r2SCAN run on Pa3Ir3Sb4 (space group I-43d) finished: net spin moment = 0.00 μB per atom
r2SCAN run on MnRhSb (space group P4/nmm) finished: ρ_calc = 8.42 g/cm³, signed distance to the hull of all other phases (positive above) = 82 meV per atom, energy of cohesion = 4.15 eV per atom, density of states at the Fermi level = 0.55 per eV per atom
a study of an altermagnet's splitting in HSE06 (with r2SCAN+U+rVV10's k-mesh correction) run on Mn2O(SO4) (space group I41/amd) (remark: from a coarse k-mesh) finished: HSE06 mean altermagnetic band splitting = 0.063 eV
r2SCAN run on Na2Fe2TeSe3 (space group C2) finished: net spin moment = 0.00 μB per atom
r2SCAN run on Gd2MgNi2 (space group P4/mbm) finished: shear modulus G = 26 GPa, elastic modulus = 70 GPa
r2SCAN run on L12 Mn3Rh (space group Pm-3m) finished: largest atomic magnetic moment = 3.86 Bohr magnetons, J_s = 0.80 T, abs((N_↑ − N_↓)/(N_↑ + N_↓)) at E_F = 53 %, lowest energy among non-FM spin configurations, referenced to FM = -336 meV per magnetic atom; vs observed: ordered moment = 3.5 μB (for Mn, triangular structure, neutron diffraction)
r2SCAN+rVV10 run on BeAlB (space group F-43m) finished: ρ_calc = 2.57 g/cm³, signed distance to the hull of all other phases (positive above) = -31 meV per atom, energy of cohesion = 4.73 eV per atom
PBE run on CsNaTiO3 (space group Cmcm) finished: net spin moment = 0.00 μB per atom
PBE run on Ti3Ru (space group Pm-3n) finished: formation energy = -0.27 eV per atom
r2SCAN+U run on Lu5Cr3O12 (space group Pmc21) finished: largest atomic magnetic moment = 2.39 Bohr magnetons, J_s = 0.00 T, lowest energy among non-FM spin configurations, referenced to FM = -15 meV per magnetic atom
AFQMC on cohesion (with the RPA's size correction) run on Cs2NaCuH6 (space group I4/mmm) finished: AFQMC atomization energy per atom = 2.07 eV per atom, relative correlation contribution to the cohesive energy = 40 %
HSE06 run on LiTaMoO6 (space group P21212) finished: calculated E_g^dir = 4.86 eV
r2SCAN run on BaSrThO4 (space group Pmc21) finished: net spin moment = 0.00 μB per atom
r2SCAN run on K2Ga2Ti3O10 (space group R3) finished: net spin moment = 0.00 μB per atom
r2SCAN run on NaCu3O2 (space group Ibam) finished: atomic volume = 12.7 Å³ per atom
HSE06 run on Mg2ZnN2 (space group P63/mmc) finished: calculated band gap E_g = 1.48 eV